DFT results

Task: estimate the r2SCAN+rVV10 result for digallium tritelluride in I41md (at a temperature of 300 K).
Answer: frequency below which heat is carried (50%) 20 cm-1 and frequency below which heat is carried (90%) 100 cm-1

Task: estimate the HSE06 + SOC result for n-type carriers in GeSSe in Pmm2.
Answer: Seebeck coefficient at 900 K (doping 1e+18 per cm³) -506 μV/K, Seebeck coefficient at 900 K (doping 1e+19 per cm³) -368 μV/K, Seebeck coefficient at 900 K (doping 1e+20 per cm³) -201 μV/K and Seebeck coefficient at 900 K (doping 1e+21 per cm³) -88 μV/K

Task: estimate the r2SCAN+rVV10 result for CaLa2Se4 in P2/m (at 600 K).
Answer: lattice thermal conductivity (a) 1.5 W/(m K), lattice thermal conductivity (b) 1.9 W/(m K) and lattice thermal conductivity (c) 1.1 W/(m K)

Task: estimate the r2SCAN + SOC result for holes in dithorium oxide phosphate in Cmce.
Answer: Seebeck coefficient at 600 K (doping 1e+18 per cm³) 732 μV/K, Seebeck coefficient at 600 K (doping 1e+19 per cm³) 534 μV/K, Seebeck coefficient at 600 K (doping 1e+20 per cm³) 337 μV/K and Seebeck coefficient at 600 K (doping 1e+21 per cm³) 155 μV/K

Q: What does r2SCAN+rVV10 give for S2Se2Sn3 in C2/m?
A: The energy of formation is -0.45 eV per atom.

Task: estimate the r²SCAN result for LuO6Y3 in C2.
Answer: largest longitudinal e 0.06 C/m², largest longitudinal d 0.3 pC/N, largest shear d 0.5 pC/N, size of hydrostatic d 0.2 pC/N, largest longitudinal g 2.4 mV m/N and largest thickness coupling k2 0.0 %

Q: What does r2SCAN+U give for BaNi2O8P2 in R-3?
A: The mean phonon frequency (Ba) is 86 cm-1, the mean phonon frequency (Ni) is 228 cm-1, the mean phonon frequency (P) is 639 cm-1 and the mean phonon frequency (O) is 513 cm-1.

Q: What does r²SCAN give for Ca5Si2O8(SO4) in Pnma?
A: The highest phonon frequency is 1188 cm-1, the highest longitudinal phonon frequency at gamma is 1188 cm-1, the mean phonon frequency is 434 cm-1, the Debye temperature of the mean phonon frequency is 833 K, the widest phonon gap is 175 cm-1 and the zero point energy is 80.7 meV/atom.

Task: estimate the r2SCAN + SOC result for electrons in β-PbO2 in P42/mnm (remark: The undoped crystal's own electrons and holes change the coefficient by 10 μV/K or more up to 10²⁰ per cm³ at 300 K, up to 10²⁰ at 600 K and up to 10²⁰ at 900 K, and the second set's often at heavier doping and lower temperature too. Those values hang on the overlap, and on giving electrons and holes the same relaxation time. r2SCAN can close a real gap. HSE06 gives these bands a gap of 0.07 eV).
Answer: Seebeck coefficient at 900 K (doping 1e+18 per cm³) -20 μV/K, Seebeck coefficient at 900 K (doping 1e+19 per cm³) -21 μV/K and Seebeck coefficient at 900 K (doping 1e+20 per cm³) -33 μV/K

Q: What does r²SCAN give for Sr2V2O7 in P-1?
A: The rms displacement at 298 K (O, a) is 0.102 Å, the rms displacement at 298 K (O, b) is 0.112 Å and the rms displacement at 298 K (O, c) is 0.108 Å.

Task: estimate the r²SCAN result for CuLa3S7Si in P63.
Answer: energy above hull 0.0 meV/atom, cohesive energy 5.32 eV/atom and density 4.48 g/cm³

Q: What does r2SCAN+rVV10 give for P2Se in P21/m (at 300 K)?
A: The median free path (heat carriers) is 42 nm, the median speed (heat carriers) is 2.5 km/s and the median lifetime (heat carriers) is 14 ps.